{"formula": "Rh(111) with adsorbed cyclo-CH₂CH₂CH₂CHCHCH", "xc": "rev-vdW-DF2", "minimum adsorbate–surface C–Rh distance [Å]": 2.13, "minimum adsorbate–surface H–Rh distance [Å]": 2.01, "longest carbon-carbon bond length in the adsorbate [Å]": 1.52}